DFT results

Formula  Symmetry  Case  Theory  Result  experiment
Sc5Ni3  P6_3/mcm  -  r2SCAN meta-GGA  volume 17.9 Å³/atom  -
Zr3AlO(001) slab  Cmcm  -  r2SCAN meta-GGA  surface energy 1.91 J/m2  -
NiIrP6  Pn-3  -  r2SCAN meta-GGA  bulk modulus 146 GPa  -
BaLaCuZnSi2  P3m1  -  r2SCAN meta-GGA  mean energy of a set of vacancies 1.81 eV  -
LiTiPd  P4/nmm  -  BEEF-vdW  formation energy -0.44 eV/atom  -
W3ZnC2N2  P6_3/mmc  -  r2SCAN meta-GGA  volume 10.1 Å³/atom  -
Tl3PmCl6(011) slab  P2_1/c  -  r2SCAN+rVV10  surface energy 0.22 J/m2  -
Pt8PTe7  R3m  -  r2SCAN meta-GGA  states at Fermi level 0.47 per eV per atom  -
W2AlGeSi2  Aem2  -  r2SCAN meta-GGA  density 10.19 g/cm³; energy above competing phases 49 meV/atom; cohesive energy 5.61 eV/atom; states at Fermi level 0.31 per eV per atom  -
normal spinel MgGa2O4  -  -  HSE06 hybrid DFT  volume 10.3 Å³/atom  -
La  P6/mmm  -  r2SCAN+rVV10  bulk modulus 27 GPa  La (P63/mmc): bulk modulus 24.3 GPa (300 K)
PtSnSe  Pca2_1  -  r2SCAN+rVV10  formation energy -0.65 eV/atom  -
RhCu12Ga3  P4/mmm  -  r2SCAN meta-GGA  shear modulus 54 GPa; Young's modulus 145 GPa  -
ScNi3(130) slab  Cmcm  -  r2SCAN meta-GGA  surface energy 2.07 J/m2  -
TlCaSn2N2  P-3m1  -  r2SCAN+rVV10  formation energy -0.38 eV/atom  -
K2MgTiO4  Pca2_1  -  G₀W₀@r2SCAN  calculated least direct gap by G0W0 with spin-orbit coupling 6.79 eV; calculated excess of the least direct gap over the band gap by G0W0 with spin-orbit coupling 0.00 eV  -
Al2VO4(121) slab  Imma  -  r2SCAN meta-GGA  surface energy 1.24 J/m2  -
LiCrF6  R-3  -  r2SCAN+U  volume 11.6 Å³/atom  -
scheelite-type LuVO4  -  -  r2SCAN+U  net magnetic moment 0.00 μB/atom  -
PbMg8Si7F48  R-3  -  r2SCAN meta-GGA  density 3.28 g/cm³; energy above competing phases 15 meV/atom; cohesive energy 4.89 eV/atom  -
Ag31CuS16  Amm2  (010) surface  r2SCAN meta-GGA  surface energy 0.51 J/m2  -
vasilite (Pd16S7)  -  -  r2SCAN meta-GGA  density 8.82 g/cm³; energy above competing phases -3 meV/atom; cohesive energy 4.07 eV/atom; states at Fermi level 0.68 per eV per atom  -
Sr2PdAu  Amm2  -  r2SCAN meta-GGA  formation energy -0.73 eV/atom  -
CaCuSb  P4/nmm  -  r2SCAN+rVV10  formation energy -0.73 eV/atom  -